First-principles data

When a surface Hf atom (bonded to 6 O, and to O of the adsorbate; 1.5 Å below the adsorbate-free surface's top heavy atom) beside the adsorbed product of the step O-H* + Hf(MeCp)2Me(OMe) → O-Hf(MeCp)2(OMe)* + CH4 on hydroxylated m-HfO2(-111) with terminal and bridging OH coverages of 2.3 and 2.3 nm⁻² (surface coverage 0.76 nm⁻²) is calculated with PBEsol ΔSCF on r²SCAN+rVV10 geometries (remark: its lab check passed, but had no case like this; its calibration, in a metal, may not carry over; the product may have lower forms; less sure for a transition metal in a compound), the Hf 4f7/2 core-electron binding energy (CEBE) from the adsorbate-free substrate's vacuum level on a scale anchored to one measured line is 21.14 eV.